Simulation summary

Crystal, Method, Remark, Result
Ge_ad on free-standing puckered single-layer GeS, HSE, -, most stable charge state for EF at midgap 0.00 e; highest stable charge state 2 e; minimum stable charge state -1 e
free-standing h-BN monolayer with an Hf adatom, rev-vdW-DF2, -, most stable charge state for EF at midgap 0.00 e
vacant S site in a free-standing single puckered layer of SnS, rev-vdW-DF2, -, most stable charge state for EF at midgap 0.00 e
Janus 2H MoSSe monolayer (no substrate) with substitutional Re_Mo, r2SCAN+rVV10, -, most stable charge state for EF at midgap 1 e
Mo atom at an interstitial site inside a suspended 2H-MoTe₂ monolayer, HSE, -, most stable charge state for EF at midgap 0.00 e; highest stable charge state 1 e; minimum stable charge state -1 e
vanadium on W's site in free-standing monolayer WS2 (2H) under 2% biaxial compression, HSE, -, most stable charge state for EF at midgap -1 e; highest stable charge state 0.00 e; minimum stable charge state -1 e
single Na adatom on a freestanding 1T-PtSe₂ monolayer, HSE, -, most stable charge state for EF at midgap 1 e; highest stable charge state 1 e; minimum stable charge state 0.00 e
an adatom of Pd on free-standing monolayer InSe, HSE, -, most stable charge state for EF at midgap 0.00 e; single stable charge state 0.00 e
S on O's site in free-standing monolayer SnO, dielectric-dependent range-separated hybrid r2SCAN, a further charge may be stable, most stable charge state for EF at midgap 0.00 e; highest stable charge state 1 e; minimum stable charge state -1 e
an adatom of Au on free-standing monolayer MoS2 (2H) under 4% biaxial tension, r2SCAN+rVV10, -, most stable charge state for EF at midgap 0.00 e
an adatom of K on free-standing monolayer 2H-MoSe2, dielectric-dependent range-separated hybrid r2SCAN, a further charge may be stable, most stable charge state for EF at midgap 1 e; highest stable charge state 1 e; minimum stable charge state 0.00 e
"selenium-doped penta-PdSe₂ monolayer, selenium on the palladium site, free-standing", rev-vdW-DF2, -, most stable charge state for EF at midgap 0.00 e
single O adatom on a freestanding 1T-ZrS₂ monolayer, dielectric-dependent range-separated hybrid r2SCAN, a charge is only barely stable, most stable charge state for EF at midgap 0.00 e; highest stable charge state 2 e; minimum stable charge state -2 e
isolated Bi adatom on an unsupported GaS monolayer, r2SCAN+rVV10, -, most stable charge state for EF at midgap 0.00 e
Co-for-W substitution in a freestanding 2H-phase WSe₂ monolayer, rev-vdW-DF2, -, most stable charge state for EF at midgap 0.00 e
Te_Se in free-standing monolayer GaSe, r2SCAN+rVV10, -, most stable charge state for EF at midgap 0.00 e
O on S's site in free-standing monolayer PdS2 (pentagonal), r2SCAN+rVV10, -, most stable charge state for EF at midgap 0.00 e
selenium atom replacing zirconium in a free-standing 1T-ZrSe₂ monolayer, rev-vdW-DF2, -, most stable charge state for EF at midgap 0.00 e
germanium atom replacing tin in a free-standing 1T-SnSe₂ monolayer, HSE, a further charge may be stable, most stable charge state for EF at midgap 0.00 e; highest stable charge state 2 e; minimum stable charge state 0.00 e
interstitial O inside the layer of free-standing monolayer BiOCl, HSE, a further charge may be stable, most stable charge state for EF at midgap 0.00 e; highest stable charge state 2 e; minimum stable charge state 0.00 e
niobium atom replacing hafnium in a free-standing 1T-HfSe₂ monolayer, rev-vdW-DF2, -, most stable charge state for EF at midgap 0.00 e
oxygen atom replacing sulfur in a free-standing 1T-HfS₂ monolayer, r2SCAN+rVV10, -, most stable charge state for EF at midgap 0.00 e
P on Sn's site in free-standing monolayer 1T-SnS2, HSE, -, most stable charge state for EF at midgap 1 e; highest stable charge state 1 e; minimum stable charge state -1 e
W adatom (on Se face) on free-standing Janus 2H-WSSe monolayer, r2SCAN+rVV10, -, most stable charge state for EF at midgap 0.00 e